Calculated properties

Y2ScCu (Pnma) | r²SCAN | volume-normalised absorption cross-section of a small spherical particle in water over 400–700 nm: 21 μm²/μm³ | volume-normalised absorption cross-section of a small spherical particle in water over 700–1350 nm: 5.0 μm²/μm³